Q: What does DFT (PBEsol) give for the band of the bend of GeH bonded to two Ge (one mode per cell) at the reacting site after the step GeH3* → GeH* + H2(g) (at two bonded surface atoms (Ge-GeH3 and Ge-H)) on otherwise H-covered Si(110) (1.3 nm² cell) (remark: not checked against measurements; the product may have lower forms)?
A: The infrared intensity (per cell, field normal to the surface) is 2.1 km/mol.

Q: What does r2SCAN+rVV10 give for the band of the C-C stretch of CH bonded to two C and Hf (mixed with the bend of CH bonded to two C and Hf; the highest in wavenumber of 3 such; one mode per cell) at the reacting site after the step N-H* + Hf(MeCp)2Me(OMe) → N-Hf(MeCp)2(OMe)* + CH4 on β-Si3N4(0001) with 6.0 NH2 and 6.0 NH per nm² (1.5 nm² cell) (remark: not checked against measurements; the product may have lower forms)?
A: The infrared intensity (per cell, field normal to the surface) is 0.6 km/mol.

Q: What does DFT (PBEsol) give for the band of the skeletal bend at N bonded to two C and Hf (mixed with the torsion of CH3 bonded to N; torsion of CH3 bonded to C; one mode per cell) at the reacting site before the step O-H* + O-Hf(NEtMe)3* → (O)2Hf(NEtMe)2* + HNEtMe (earlier: Hf(NEtMe)4 binds at O-H and loses NEtMe as HNEtMe) on amorphous SiO2 surface with 4.1 OH groups per nm² (1.5 nm² supercell) (remark: not checked against measurements; one small patch, and a learned potential made the glass; less sure, as it couples to atoms that were held)?
A: The infrared intensity (per cell, field normal to the surface) is 21 km/mol.

Q: What does rev-vdW-DF2 give for the band of the Mo-O stretch of O bonded to Hf and Mo (the lower in wavenumber of 2 such; one mode per cell) at the reacting site after the step MoO2Cl2 → MoO2Cl* + Cl* on bare monoclinic HfO2(-111) (1.3 nm² cell) (remark: not checked against measurements; the product may have lower forms)?
A: The infrared intensity (per cell, field normal to the surface) is 19 km/mol.